We ran PBEsol on HSE06 bands + spin-orbit coupling on SiGe (P-4m2) ([100] axis strained uniaxially by +3%) (remark: doubtful) and found that its electron mobility averaged over all directions at 300 K is 679.0 cm²/Vs, its μ<sub>e</sub> along the stress axis at 300 K is 1260 cm²/Vs and its average electron mobility perpendicular to the stress at 300 K is 388.4 cm²/Vs.
We ran r2SCAN meta-GGA on Ni<sub>2</sub>LaSi (Pmmn) and found that its ΔH<sub>f</sub> is -0.64 eV per atom.
We ran r2SCAN meta-GGA on CrTiNa<sub>2</sub>S<sub>4</sub> (P2/m) and found that its N(E) within ~0.2 eV of E<sub>F</sub> is 0.309 states/eV per atom, its spin polarisation near the Fermi level is 99.82 % and its highest spin magnetic moment among all atomic sites is 3.033 μ_B.
We ran PET-OMAD-S (machine-learned potential) on Ca2Hg2SiGe (P-6m2) and found that its bulk modulus K is 51 GPa.
We ran r2SCAN meta-GGA on Ag<sub>2</sub>BaO<sub>2</sub> (I4<sub>1</sub>/amd) and found that its ΔH<sub>f</sub> is -1.28 eV per atom.
We ran TM on Mg2Pb3S3Se2 (R-3m) and found that its volume per atom is 23.6 Å³ per atom.
We ran r2SCAN meta-GGA on K<sub>3</sub>Rb<sub>3</sub>Te<sub>2</sub>F<sub>2</sub> (Fmmm) and found that its ΔH<sub>f</sub> is -1.92 eV per atom.
We ran DFT (PBEsol) on SnGaCu (P4/nmm) and found that its N(E) within ~0.2 eV of E<sub>F</sub> is 0.369 states/eV per atom, its unscreened plasma energy averaged over polarisation directions is 7.787 eV, its intraband plasma energy for polarisation parallel to the basal plane is 8.149 eV, its ω<sub>p</sub> ∥ c is 7.008 eV, its product of resistivity and electron mean free path, averaged over directions is 9.445 10⁻¹⁶ Ω m² and its ρλ figure of merit for basal-plane transport is 8.611 10⁻¹⁶ Ω m².